Neutral antisite indium on the strontium sublattice (17-fold site) in monoclinic Sr-Ag-In compound Sr3Ag2In9 (space group C2/m) (28-atom cell, from the pure elements) was studied in HSE06 (remark: doubtful: it includes the strain energy of another functional's geometry), where its ΔEf equals 2.15 eV.

Within BLYP, a neutral In vacancy (site 5 of 5) in In5GaP5As (space group Pmm2) (24-atom cell, from the pure elements) (remark: doubtful: it includes the strain energy of another functional's geometry) is found to have a ΔEf of 2.42 eV.

Within r²SCAN, a neutral rubidium self-interstitial in trigonal RbAgSiF6 (space group P312) (27-atom cell, from the pure elements) is found to have a ΔEf of -0.70 eV.

Within PET-MAD-S 1.6 (machine-learned potential), a neutral vacancy on the selenium sublattice (next to 2 Cd and 2 Zn) in tetragonal CdZn2Se3 (cadmium zinc selenide) (space group I-4m2) (30-atom cell, from the pure elements) is found to have a ΔEf of 2.97 eV.

A neutral vacancy on the iron sublattice in tetragonal FeAl3Si2 (iron aluminum silicide) (space group I4cm) (24-atom cell, from the pure elements) was studied in PBEsol, where its ΔEf equals 3.03 eV.

Within LAK, the neutral carbon interstitial in orthorhombic Hf-Al compound Hf4Al3 (space group Cmmm) (28-atom cell, Al-rich) (remark: doubtful: it includes the strain energy of another functional's geometry) is found to have a ΔEf of 1.68 eV.

A neutral Te vacancy (site 2 of 6) in HfZrPtTe6 (space group P3m1) (36-atom cell, from the pure elements) was studied in PET-OMat-S (machine-learned potential) (remark: doubtful: it includes the strain energy of another functional's geometry), where its ΔEf equals 2.82 eV.

Within WC, the neutral carbon interstitial in monoclinic MgPt2Si2 (magnesium platinum silicide) (space group C2/m) (30-atom cell, from the pure elements) (remark: doubtful: it includes the strain energy of another functional's geometry) is found to have a ΔEf of 2.74 eV.